DFT results

[r2SCAN] Ni1 Pd1 in Pmma: density = 10.5 g/cm^3
[r2SCAN] Sc1 Sn4 V6 in R-3m: density = 7.13 g/cm^3